[r²SCAN+rVV10] wurtzite-structure AlN with 8.33% of its cation sites occupied by Gd, (0001) film, equibiaxial strain 0%, one SQS realization (Al₄₄Gd₄N₄₈), lowest unconstrained path found for polarization switching in 48 f.u. (remark: 4f levels left out): transition-state cell volume normalised by the number of cation sites = 22.13 Å^3, axial ratio c/a of the saddle-point configuration = 1.606, calculated energy gap (at the transition state) = 3.63 eV
[transition-state theory on rev-vdW-DF2//r²SCAN+rVV10] (010)-oriented β-Ga₂O₃ with a hydroxylated surface, 5.8 terminal and 5.8 bridge-bonded OH per nm², reaction OH* + aniline → NHPh* + H2O (surface group's replacement), 1.37 nm² surface cell (remark: not checked against measurements; a higher saddle may lie on the way; the barrier may be largely the molecule's release from another site; the products lie above the transition state): log10 of the surface reaction rate constant in s⁻¹, starting from the adsorbed state, at 100 °C = 1.2, log10 of the surface reaction rate constant in s⁻¹, starting from the adsorbed state, at 200 °C = 3.7, log10 of the surface reaction rate constant in s⁻¹, starting from the adsorbed state, at 300 °C = 5.4, log10 of the surface reaction rate constant in s⁻¹, starting from the adsorbed state, at 400 °C = 6.5
[r²SCAN-D4//ωB97X-D3(BJ)] the gas-phase abstraction TaI5 + H → TaI4 + HI (remark: the same calculation in ωB97M-V missed its lab check on transition metals' reaction enthalpies; strong spin-orbit coupling is left out): ΔH of reaction at 298 K = -113.1 kJ mol⁻¹
[transition-state theory on r²SCAN+rVV10] bare Mo(110), MoO2Cl2 adsorbed on a full inhibitor layer of (dimethylamino)trimethylsilane (bound by SiMe3(NMe2) → SiC5H14N* + ½ H2; 2.0 per nm²), less one molecule per cell,, 1.54 nm² cell, gas at 10 Pa (remark: not checked against measurements; with estimated vibrations): log10 of the equilibrium fractional coverage of the molecular (non-dissociated) precursor state at 400 °C, ignoring its reactions = 0.0
[r²SCAN with semicore states] amorphous InGaZnO4, O atom (bonded to 1 In, 1 Ga and 2 Zn at 1.95 to 2.10 Å), defect-free, quenched sample 1 (remark: such values missed their lab check; a learned potential made the glass): ¹⁷O quadrupole coupling C_Q (eQV_zz/h) = -1.82 MHz
[a mean-field microkinetic model on r²SCAN+rVV10//rev-vdW-DF2 (worse than guessing on published processes)] thermal Ru ALD on Ru(0001) with [Ru(CH₂CHCH₂)₂(cod)] as precursor and O₂ as co-reactant, doses: 10 Pa for 2 s then 100 Pa for 10 s, with 5 s purges, cod: 1,5-cyclooctadiene (remark: this model missed its lab check; the model has no sink for the precursor's carbon, so any that stays limits growth; no growth of Ru, with solid RuO2 favoured; that may be false, as this functional puts deposition too far uphill): net number of Ru atoms deposited per unit area per cycle at 100 °C = 0.00 atoms/nm², net number of Ru atoms deposited per unit area per cycle at 200 °C = 0.00 atoms/nm²
[PBE0-D3(BJ)/SMD//B3LYP-D4 with no outer waters] aqueous-phase ligand substitution step [Pt(H₂O)₄]²⁺ + NH₃ ⇄ [Pt(NH₃)(H₂O)₃]²⁺ + H₂O (remark: the same calculation in ωB97M-V/SMD missed its lab check; the method's mean absolute error on like measurements is 8.8 log units): decadic logarithm of the complexation constant at 25 °C = 17.9
[r²SCAN+rVV10] atomic H adsorbed on fluorinated wurtzite ZnO(0001), with 5.6 bridging F per nm², coverage of 0.92 nm⁻² (remark: a self-trapped state could be lower; the gap nearly closes, so it's sensitive to the cell and method; the slab has an unscreened polarization field; a bond of the surface opens): net atoms-in-molecules (Bader) charge on the adsorbate = 0.73 e, ΔE_vac on adsorption = -0.45 eV, modulus of the adsorbate's Hirshfeld-projected spin magnetic moment = 0.00 Bohr magnetons
[PBEsol ΔSCF on r²SCAN+rVV10 geometries] α-cristobalite SiO₂(101) surface with 4.9 single silanol groups per nm², surface O atom (bonded to Si; accepting an H bond from N, accepting 2 H bonds from O; level with the adsorbate-free surface's top heavy atom) beside reacted HNEt2 (turned into C4H12N (with H from the slab, with no bond to the surface)), surface coverage 0.61 nm⁻² (remark: its lab check passed, but had no case like this; other products may be lower): O 1s XPS binding energy referred to the vacuum level of the surface before adsorption and calibrated to a single measured peak = 535.86 eV, oxygen 1s core-electron binding energy shift (ΔCEBE) from the same level in the substrate = -2.08 eV
[r²SCAN+rVV10] hydroxylated monoclinic HfO₂(-111) surface with terminal and bridging OH densities of 2.3 and 2.3 nm⁻², respectively, reaction O-H* + (O)2Hf(NMe2)2* → (O)3Hf(NMe2)* + HNMe2 (later ligand exchange; following O-H* + Hf(NMe2)4 → O-Hf(NMe2)3* + HNMe2 and then O-H* + O-Hf(NMe2)3* → (O)2Hf(NMe2)2* + HNMe2; the grafted Hf is bonded to four O of the surface), 1.31 nm² surface cell (remark: may be largely strain): Hf-O internuclear distance across the new bond in the optimized product structure = 1.99 Å
[LAK ΔSCF on r²SCAN geometries] amorphous In-Ga-Zn oxide (In:Ga:Zn = 10:1:1), In atom (neighbours O at 2.04, 2.08, 2.23, 2.23, 2.27 and 2.52 Å; nearest metal In at 3.11 Å), defect-free, quenched sample 3 (remark: not checked against measurements; a learned potential made the glass): ΔBE(In 3d) relative to the In mean in the defect-free film = -0.16 eV
[DD-PBE0 on HSE06 geometries] c-elemental silicon, Hfᵢ defect, charge +1, spin 3/2, about Td symmetry, nucleus: Si with 4 Si at 2.32 to 2.35 Å, 4.84 Å from the atom with the most spin, mean of 4 alike (remark: the isotropic part lacks core polarization): isotropic part of the ²⁹Si hyperfine tensor = -7.91 MHz, anisotropic ²⁹Si hyperfine constant b (A∥ = a + 2b) = -0.33 MHz
[rev-vdW-DF2//r²SCAN+rVV10] otherwise hydrogen-covered silicon (110) surface, reaction Si2H6(g) → Si2H5* + H* (dissociative adsorption; Si2H5 goes to the Ge atom and H to the Si atom) at two bonded surface atoms (bare Si and bare Ge), 1.25 nm² surface cell (remark: r2SCAN+rVV10 missed its lab check on barriers): surface reaction barrier from the adsorbed reactant, E_act = 0.43 eV, ETS − E(separated reactants) = 0.00 eV, reverse reaction barrier = 1.85 eV, overall kinetic barrier (largest cumulative energy climb between any state and a later one) = 0.43 eV
[ωB97M-V//ωB97X-D3(BJ)] the gas-phase reaction HfCpCl3 + Si(OCH3)(OSiH3)3 → Hf(CH3O)Cl3 + Si(OSiH3)3(cyclo[CHCHCHCHCH]), second reactant: a molecular model of a methoxy group; surface modeled: silica (remark: another of the model's groups binds in the highest saddle, which may lie too low): Eckart transmission coefficient for the highest-energy transition state at 100 °C = 1, Eckart transmission coefficient for the highest-energy transition state at 200 °C = 1, Eckart transmission coefficient for the highest-energy transition state at 300 °C = 1, Eckart transmission coefficient for the highest-energy transition state at 400 °C = 1
[HSE06] N-doped amorphous Ga-Zn-O (one N_O, Ga:Zn = 2:1), O site originally coordinated by two Ga at 1.84 and 1.88 Å and one Zn at 1.96 Å (remark: a learned potential made the glass; not checked against measurements, and a related check on crystals missed; a single hole may be bound too weakly; one site in one model): U_eff = -0.21 eV
[scalar-relativistic r²SCAN] an isolated pair of neutral Mg and As atoms, lowest electronic state found, the interaction energy over the bare nuclei's repulsion (remark: not checked against measurements): Coulomb screening function at an internuclear distance of 1.1 Å = 0.00843, Coulomb screening function at an internuclear distance of 1.2 Å = 0.00635, Coulomb screening function at an internuclear distance of 1.3 Å = 0.00483, Coulomb screening function at an internuclear distance of 1.4 Å = 0.00368, Coulomb screening function at an internuclear distance of 1.5 Å = 0.00278, Coulomb screening function at an internuclear distance of 1.6 Å = 0.00199